Calculated properties

Compound & Space group & System & Theory & Remark & E_surf [J m-2] \\
\hline
Ge2As2Se5 & P-3m1 & (0001) slab & r²SCAN+rVV10 & - & 0.16 \\
BiNiO(AsO4) & P-1 & (10-1) slab & r²SCAN+U+rVV10 & - & 0.90 \\
GdFeSi & P4/nmm & (001) surface & r2SCAN meta-GGA & - & 0.87 \\
Mo4FeB3 & I4/mcm & (114) slab & r2SCAN meta-GGA & - & 3.35 \\
ordered Hg0.5Cd0.5Te & R3m & (01-18) slab & r²SCAN+rVV10 & - & 0.31 \\
Sr2Ni9Sb & Cmmm & (110) slab & r2SCAN meta-GGA & - & 1.41 \\
ScRhO3 & P2_1/c & (20-1) slab & r2SCAN meta-GGA & may be polar & 2.03 \\
Y8As3S4 & C2/m & (010) slab & r2SCAN meta-GGA & - & 0.71 \\
Lu8Y7SbO24 & P-3m1 & (11-20) slab & r2SCAN meta-GGA & - & 1.24 \\
K2Zn5As4 & Cmcm & (010) slab & r²SCAN+rVV10 & - & 0.64 \\
MgCd2Se3 & Imm2 & (010) slab & r²SCAN+rVV10 & - & 0.49 \\
monoclinic V2O3 & - & (001) slab & r²SCAN+U & - & 1.60 \\
anti-Th3P4-type La4Sb3 & - & (321) slab & r2SCAN meta-GGA & - & 0.88 \\
Ag2In2Se3S & C2 & (30-1) slab & r²SCAN+rVV10 & - & 0.53 \\
Zr4MnCu & I422 & (001) slab & r2SCAN meta-GGA & - & 1.76 \\
Ca2BeP2 & Cmc2_1 & (021) slab & r2SCAN meta-GGA & may be polar & 0.97 \\
Sc2TcSi2 & P4/mbm & (301) surface & r2SCAN meta-GGA & - & 1.87 \\
Y5Nb2O12 & P-1 & (1-20) slab & r2SCAN meta-GGA & - & 1.14 \\
Pb7CdZr4Ti4O24 & Fmm2 & (010) slab & r2SCAN meta-GGA & - & 1.00 \\
Ti2IrAl3 & P63/mmc & (20-21) surface & r2SCAN meta-GGA & - & 1.82 \\
SrMg5Ge2 & Immm & (103) slab & r2SCAN meta-GGA & - & 0.71 \\
Mn3TeO6 & R-3 & (0001) surface & r²SCAN+U & - & 0.89 \\
K2TiO3 & Cmcm & (311) slab & r2SCAN meta-GGA & - & 0.55 \\
FeSc8V7O32 & P1 & (010) slab & r2SCAN meta-GGA & - & 0.51 \\
wurtzite-stannite Ag2HgSnS4 & - & (010) slab & r²SCAN+rVV10 & - & 0.31 \\
ZrGa3 & I4/mmm & (100) slab & r2SCAN meta-GGA & - & 1.44 \\
Ag2ZnGeSe4 & I-4 & (110) slab & r²SCAN+rVV10 & perhaps lowered by a distortion & 0.58 \\
Ca3Zr2O7 & Cmc21 & (110) surface & r2SCAN meta-GGA & - & 1.16 \\
K2MnO4 & Pnma & (010) slab & r2SCAN meta-GGA & - & 0.31 \\
La7Pd3 & P63mc & (10-11) surface & r2SCAN meta-GGA & - & 0.91 \\
Pt15AlSn4 & P4/mmm & (115) slab & r2SCAN meta-GGA & - & 1.49 \\
ZrTa3C4 & I4/mmm & (100) slab & r2SCAN meta-GGA & - & 1.69 \\